First-principles data

clean (0001) surface of ruthenium, reaction Ta(NtBu)(NMe2)3 → C10H26N4Ta* + H* (by C-H scission; Ta(NtBu)(NMe2)3 = (tert-butylimido)tris(dimethylamido)tantalum) at a full inhibitor layer of (dimethylamino)trimethylsilane (bound by SiMe3(NMe2) → SiC5H14N* + ½ H2; 1.9 per nm²), 1.57 nm² cell, gas at 10 Pa; transition-state theory on rev-vdW-DF2//r²SCAN+rVV10 (remark: not checked against measurements; an unconfirmed saddle; the inhibitors move aside, over an unknown barrier; with estimated vibrations); activation energy for reaction out of the adsorbed state from the Arrhenius equation at 250 °C: 1.32 eV; log10 of the first-order rate constant for reaction of the adsorbed species, in s⁻¹, at 250 °C: -3.9
clean (100) surface of copper, reaction Ru(EtCp)2 → C14H17Ru* + H* (by C-H scission; Ru(EtCp)2 = bis(ethylcyclopentadienyl)ruthenium) at a full inhibitor layer of butanethiol (bound by BuSH → C4H9S* + ½ H2; 5.9 per nm²), 1.01 nm² cell, gas at 10 Pa; transition-state theory on optB88-vdW//r²SCAN+rVV10 (remark: not checked against measurements; a surface atom is drawn up, over an unknown barrier; from a constrained structure, not a true saddle; its electronic state is in doubt; with estimated vibrations); log10 of the reaction probability per impingement at T = 250 °C: -36.1
clean (110) surface of tungsten, reaction [C8H17O3P]H* + HfCl4 → [C8H17O3P]HfCl3* + HCl at a full inhibitor layer of octylphosphonic acid (bound by OctPO3H2 → PC8H18O3* + ½ H2; 5.4 per nm²), less one molecule per cell,, 1.48 nm² cell, gas at 10 Pa; transition-state theory on r²SCAN+rVV10 (remark: not checked against measurements; from a constrained structure, not a true saddle; the final products' energy is unknown; the reference layer relaxed to a lower form; the top may be a constrained point on the way into the layer; with estimated vibrations); log10 of the net turnover frequency in s⁻¹ at 150 °C, neglecting competing reactions: -32.4; log10 of the net turnover frequency in s⁻¹ at 250 °C, neglecting competing reactions: -26.4; log10 of the net turnover frequency in s⁻¹ at 350 °C, neglecting competing reactions: -22.3
amorphous HfO2 with 6.7 OH per nm², tetrakis(dimethylamido)hafnium adsorbed on a full inhibitor layer of butyltrihydroxysilane (bound by Si(nBu)(OH)3 + OH* → SiC4H11O3* + H2O; 4.2 per nm²), less one molecule per cell,, 1.19 nm² cell; r²SCAN+rVV10 (remark: one patch of a glass that a learned potential made; the reference layer relaxed to a lower form); minimum N(molecule)–H(inhibitor) distance: 1.84 Å; precursor Hf height relative to the top of the undisturbed layer (highest heavy atom): 1.4 Å; sum of the Bader net atomic charges over the adsorbed molecule: 0.06 e